| compound | symmetry | theory | result |
|---|---|---|---|
| TlAlP2O7 | P21/c | DFT (r2SCAN) | thallium electric field gradient (V_zz) -7.70 ×10²¹ V/m²; η of the EFG at Tl 0.83; aluminum electric field gradient (V_zz) 0.32 ×10²¹ V/m²; η of the EFG at Al 0.82; size of the Al NMR quadrupolar coupling C_Q 1.13 MHz; highest-frequency Al NQR line 0.308 MHz |
| In2HfF6 | P-3m1 | DFT (r2SCAN) | indium electric field gradient (V_zz) -9.38 ×10²¹ V/m²; η of the EFG at In 0.00; size of the In NMR quadrupolar coupling C_Q 175 MHz; highest-frequency In NQR line 29.2 MHz; hafnium electric field gradient (V_zz) -2.89 ×10²¹ V/m²; η of the EFG at Hf 0.00 |
| Y2Pt3AuAl4 | P-4m2 | DFT (r2SCAN) | yttrium electric field gradient (V_zz) 4.66 ×10²¹ V/m²; η of the EFG at Y 0.15 |
| YZrFe10 | Pmmm | DFT (r2SCAN) | yttrium electric field gradient (V_zz) 7.19 ×10²¹ V/m²; η of the EFG at Y 0.01; zirconium electric field gradient (V_zz) 10.1 ×10²¹ V/m²; η of the EFG at Zr 0.09; size of the Zr NMR quadrupolar coupling C_Q 42.9 MHz; highest-frequency Zr NQR line 12.9 MHz |
| Tl2CuMnS4 | Fddd | DFT (r2SCAN) | manganese electric field gradient (V_zz) 0.47 ×10²¹ V/m²; η of the EFG at Mn 1; size of the Mn NMR quadrupolar coupling C_Q 3.72 MHz; highest-frequency Mn NQR line 0.986 MHz; sulfur electric field gradient (V_zz) -5.23 ×10²¹ V/m²; η of the EFG at S 0.97 |
| SrAu3Ge | P4/nmm | DFT (r2SCAN) | strontium electric field gradient (V_zz) 1.30 ×10²¹ V/m²; η of the EFG at Sr 0.00; size of the Sr NMR quadrupolar coupling C_Q 9.59 MHz; highest-frequency Sr NQR line 1.60 MHz; germanium electric field gradient (V_zz) 3.37 ×10²¹ V/m²; η of the EFG at Ge 0.00 |
| RbOH | P21/m | DFT (r2SCAN) | rubidium electric field gradient (V_zz) 3.25 ×10²¹ V/m²; η of the EFG at Rb 0.20; size of the Rb NMR quadrupolar coupling C_Q 10.5 MHz; highest-frequency Rb NQR line 5.29 MHz; oxygen electric field gradient (V_zz) 14.7 ×10²¹ V/m²; η of the EFG at O 0.01 |
| C5H6CdCl3N3O2 | C2/c | r2SCAN+rVV10 | cadmium electric field gradient (V_zz) -4.20 ×10²¹ V/m²; η of the EFG at Cd 0.95 |